Computed values

r²SCAN gives gallogermanate iodide sodalite (Ga3Ge3INa4O12) a magnitude of the Ga quadrupole coupling constant of 0.415 MHz, a highest Ga NQR frequency of 0.207 MHz, a Vzz at the Ge nucleus of 0.82 ×10²¹ V/m², an EFG asymmetry parameter η at the Ge site of 0.00, a magnitude of the Ge quadrupole coupling constant of 3.87 MHz and a highest Ge NQR frequency of 0.644 MHz.
r²SCAN+rVV10 predicts that triclinic C19H16N2OS (P1, triclinic) has a magnitude of the S quadrupole coupling constant of 33.7 MHz and a highest S NQR frequency of 18.7 MHz.
r²SCAN gives tetragonal Au2GaLa2 (P4/mbm, tetragonal) a magnitude of the Ga quadrupole coupling constant of 8.34 MHz and a highest Ga NQR frequency of 4.17 MHz.
r²SCAN predicts that shandite-type Co3InS2Sn has a magnitude of the In quadrupole coupling constant of 506 MHz, a highest In NQR frequency of 84.4 MHz, a Vzz at the Sn nucleus of 42.5 ×10²¹ V/m², an EFG asymmetry parameter η at the Sn site of 0.00, a Vzz at the S nucleus of -3.82 ×10²¹ V/m² and an EFG asymmetry parameter η at the S site of 0.00.
r²SCAN gives monoclinic NaCaAlF6·H2O (P21/c, monoclinic) a magnitude of the Ca quadrupole coupling constant of 0.635 MHz, a highest Ca NQR frequency of 0.124 MHz, a Vzz at the Al nucleus of 0.43 ×10²¹ V/m², an EFG asymmetry parameter η at the Al site of 0.86, a magnitude of the Al quadrupole coupling constant of 1.54 MHz and a highest Al NQR frequency of 0.416 MHz.
r²SCAN+U predicts that tetragonal Cr2O4Ti (I41/amd, tetragonal) has a magnitude of the Ti quadrupole coupling constant of 4.44 MHz, a highest Ti NQR frequency of 0.934 MHz, a Vzz at the O nucleus of -2.42 ×10²¹ V/m², an EFG asymmetry parameter η at the O site of 0.78, a magnitude of the O quadrupole coupling constant of 1.50 MHz and a highest O NQR frequency of 0.411 MHz.
r²SCAN predicts that tetragonal Al2MgZr (P4/mmm, tetragonal) has a magnitude of the Zr quadrupole coupling constant of 2.65 MHz, a highest Zr NQR frequency of 0.794 MHz, a Vzz at the Al nucleus of 2.47 ×10²¹ V/m², an EFG asymmetry parameter η at the Al site of 0.65, a magnitude of the Al quadrupole coupling constant of 8.75 MHz and a highest Al NQR frequency of 2.46 MHz.
r²SCAN gives BaSr2Ga2Si2 (Immm) a magnitude of the Sr quadrupole coupling constant of 0.786 MHz, a highest Sr NQR frequency of 0.121 MHz, a Vzz at the Ga nucleus of 1.75 ×10²¹ V/m², an EFG asymmetry parameter η at the Ga site of 0.54, a magnitude of the Ga quadrupole coupling constant of 7.22 MHz and a highest Ga NQR frequency of 3.78 MHz.